Calculated properties

Calculations on an As DB (neighbors: 2 Ga, 1 In) with H added, close to the interface between Al2O3 and In0.5Ga0.5As(110) (0.6 Å into In0.5Ga0.5As from interface 1 (top (110) face of In0.5Ga0.5As, in contact with Al2O3)) with DFT-HSE06 (remark: one site in one model; this method missed its lab check) yield an a_iso (75As, atom with the most spin, q = +1) of 26.6 MHz.